First-principles data

amorphous Y2Si2O7 network, reaction Y-O + HF → Y-F + H-O of one molecule with one Y-O bond, at one 2.22 Å bond picked as typical, with the attacked Y bonded to 7 O, and the leaving O to 1 Si and 2 Y at angles of 100° and 131° to the bond, in the product by r²SCAN+rVV10 (remark: a learned potential made the glass; other bonds change too; the molecule falls apart with no barrier; the attacked bond doesn't fully break) => atoms-in-molecules (AIM) charge on the Y undergoing attack 2.31 e, Bader effective charge of the departing O atom -1.48 e, Bader charge of the fluorine from the molecule -0.80 e, net Bader charge on the transferring H 0.64 e